{"formula": "Pd3Cu", "sg": "Pm-3m", "case": "(311) surface, 11.5 Å film", "xc": "MEAM (force field)", "γ_surf [J m⁻²]": 1.6}
{"formula": "Mg4PtSi2", "sg": "R-3m", "case": "(11-20) surface, 4.4 Å film", "xc": "HISS", "computed bandgap [eV]": 0.0}
{"formula": "Bi4Sc5Se (001) surface", "sg": "I4/mmm", "case": "14.6 Å thick film", "xc": "r2SCAN+SOC", "mean density of states in a window of roughly ±0.2 eV centred on EF [states/eV per atom]": 0.291}
{"formula": "SnGaMg5", "sg": "P4/mmm", "xc": "DFT-PBEsol", "remark": "doubtful", "mean density of states in a window of roughly ±0.4 eV centred on EF [states/eV per atom]": 0.286}
{"formula": "tetragonal V2MnO4", "sg": "I41/amd", "case": "Cu_Mn center, site fraction 1/4", "xc": "DFT-r2SCAN", "remark": "not the ground state", "mean density of states in a window of roughly ±0.4 eV centred on EF [states/eV per atom]": 0.539, "spin polarisation in the vicinity of the Fermi level [%]": 99.24, "cell spin magnetic moment [μB]": 30, "largest single-site spin moment (m_max) [μB]": 4.159}
{"formula": "Ba4Au3", "sg": "C2/m", "xc": "HISS", "mean density of states in a window of roughly ±0.4 eV centred on EF [states/eV per atom]": 0.601}
{"formula": "LuFe4Al8", "sg": "I4/mmm", "case": "neutral Al-on-Fe antisite, 26-atom cell", "xc": "DFT-PBEsol", "mean density of states in a window of roughly ±0.4 eV centred on EF [states/eV per atom]": 0.533, "spin polarisation in the vicinity of the Fermi level [%]": -16.91, "cell spin magnetic moment [μB]": 7.388, "largest single-site spin moment (m_max) [μB]": 1.389}
{"formula": "digallium pentatelluride (Ga2Te5)", "sg": "I4/m", "case": "(101)-oriented surface, 10.3 Å thick film", "xc": "rSCAN", "remark": "doubtful: it includes the strain energy of another functional's geometry", "γ_surf [J m⁻²]": 0.3}
{"formula": "Zn3Ru (100) surface", "sg": "I4/mmm", "case": "5.6 Å thick film", "xc": "DFT (LDA)", "electron work function [eV]": 4.3}
{"formula": "LaPdSi", "sg": "I41md", "case": "Gd substituting for La, 25% Gd", "xc": "BEEF-vdW", "mean density of states in a window of roughly ±0.4 eV centred on EF [states/eV per atom]": 0.715, "spin polarisation in the vicinity of the Fermi level [%]": -8.84, "cell spin magnetic moment [μB]": 7.041, "largest single-site spin moment (m_max) [μB]": 6.763}
{"formula": "Pb2KCsBr6", "sg": "Amm2", "xc": "r2SCAN+D3(BJ)", "cell volume per atom [Å3/atom]": 36}
{"formula": "wurtz-stannite GaCd2AgS4", "case": "Pt_Ag center, site fraction 1/4", "xc": "MACE-MPA-0 (machine-learned potential)", "substitution energy E_sub [eV]": 1.4}